Simulation summary

When Pt₂Ga₂Al (space group P3̄m1) is calculated with RPA@r²SCAN, the formation energy from the elements is -0.77 eV per atom.